Compound, Symmetry, Case, Theory, E_form [eV]
W4S5Se3, P3m1, "neutral Se-on-W antisite (site 3 of 4), 36-atom cell, from the pure elements", PBE+D3(BJ), 5.10